Simulation summary

## V2MoRu (P4/mmm)
PET-OMAD-S (machine-learned potential) results
VRH shear modulus G: 104.2 GPa
VRH-averaged elastic modulus E: 272.9 GPa
C11: 375.8 GPa
C12: 187.4 GPa
C13: 153.1 GPa
C33: 404.3 GPa

## Mg6HgS6Se (R3m)
HSE06 results
average volume per atom: 23.7 Å³/atom